Simulation summary

Within HSE06 hybrid DFT, a N–Mg defect pair (NO–MgHf) in monoclinic hafnium oxide (P2_1/c, no. 14) (charge +2, spin 1/2, on the O site with 3 Hf at a mean 2.08 Å, about C1 symmetry, nucleus: Hf with 7 O at 2.03 to 2.44 Å, 3.51 Å from the atom with the most spin) (remark: the isotropic part lacks core polarization) is found to have a ¹⁷⁷Hf Fermi contact hyperfine interaction of 5.78 MHz and a ¹⁷⁷Hf anisotropic hyperfine parameter b (A∥ = a + 2b) of 0.76 MHz.